DFT results

BaCO3(001) (Pnma)/CuAlSe2(101) (I-42d)
functional: r2SCAN+rVV10
work of separation: 0.617 J/m2
minimum atom–atom distance between film and substrate: 1.79 Å
dipole potential step across the interface: -1.99 eV

TiAl3(112) (I4/mmm)/Sr3SiO5(110) (P4/ncc)
functional: r2SCAN+rVV10
minimum atom–atom distance between film and substrate: 1.83 Å
dipole potential step across the interface: 2.44 eV

Ag(001)/NaF(110) (rock salt structure) interface
functional: r2SCAN+rVV10
equilibrium interfacial distance d_0: 2.59 Å

P63/mmc MoSe2(0001) on P63/mmc BN(0001)
functional: r2SCAN+rVV10 with HSE06 band edges
valence band offset (film relative to the substrate): 1.43 eV
conduction band offset (film relative to the substrate): -2.69 eV

YCu5(0001) (P6/mmm)/CaF2(111) (Fm-3m)
functional: r2SCAN+rVV10
remark: this method failed a lab check: work of separation
work of separation: 0.768 J/m2

GaN(110) (F-43m)/CdO(100) (Fm-3m) heterointerface
functional: r2SCAN+rVV10 with HSE06 band edges
valence band offset (film relative to the substrate): 0.302 eV
conduction band offset (film relative to the substrate): 2.43 eV

Ge(100)–CaGe interface
functional: r2SCAN
interfacial energy: 0.631 J/m2

SiSe2(100) (Ibam)/MgAl2O4(111) (Fd-3m), coincidence cell 2
functional: r2SCAN+rVV10
work of separation: 0.486 J/m2
minimum atom–atom distance between film and substrate: 2.45 Å
dipole potential step across the interface: 0.237 eV

TaGe2 (P6222)
functional: r2SCAN+rVV10
density ρ: 11.36 g/cc
E_hull (compound itself excluded from the hull): -4 meV/atom
crystal binding energy relative to isolated atoms: 5.70 eV/atom
DOS at E_F: 0.39 per eV per atom
experiment: density = 11.28 g/cm³ (CrSi2 type, pycnometric)

InGaSb2(100) (P-4m2) [zincblende (110)]/InSb(110) (F-43m)
functional: r2SCAN+rVV10
work of separation: 1.16 J/m2
minimum atom–atom distance between film and substrate: 2.67 Å
dipole potential step across the interface: 0.111 eV

GdGaO3 (gadolinium orthogallate) (Pnma)
functional: r2SCAN
modulus of rigidity: 91 GPa
tensile modulus: 235 GPa

β-Al0.25Ga1.75O3/β-Al1.25In0.5Ga0.25O3, coherently strained to (010)-oriented β-Al0.25Ga1.75O3
functional: a dielectric-dependent hybrid with spin–orbit coupling
conduction band offset (second layer relative to the first layer): 0.150 eV
calculated E_g(first layer): 5.31 eV
calculated E_g(second layer): 5.61 eV